Computed values

Calculations on W replacing Hf near the interface of an amorphous HfO2 layer on amorphous SiO2 (0.3 Å into the amorphous HfO2 from interface 2, at a site bonded to 7 O) with hybrid DFT (HSE06) (remark: one site in one model; not converged with the cell's size; this method missed its lab check; includes rebonding) yield an ε_vert(+2→+1) − E_VBM(a-HfO2) of 4.51 eV, a structural relaxation energy after vertical charging, q = +2 to q = +1 of 1.95 eV, an ε_vert(+1→+2) − E_VBM(a-HfO2) of 1.05 eV, a structural relaxation energy after vertical charging, q = +1 to q = +2 of 1.52 eV and a total mass-weighted displacement, +2/+1 of 20.5 amu^½ Å.
With hybrid DFT (HSE06), we obtain for missing O atom near the interface of amorphous HfO2 with amorphous Al2O3 (3.0 Å into the amorphous HfO2 from interface 1, at a site bonded to 3 Hf) (remark: one site in one model; a metastable level; this method missed its lab check; includes rebonding) an ε_vert(+1→0) − E_VBM(a-HfO2) of 5.08 eV, a structural relaxation energy after vertical charging, q = +1 to q = 0 of 1.18 eV, an ε_vert(0→+1) − E_VBM(a-HfO2) of 2.55 eV, a structural relaxation energy after vertical charging, q = 0 to q = +1 of 1.36 eV and a total mass-weighted displacement, +1/0 of 22.2 amu^½ Å.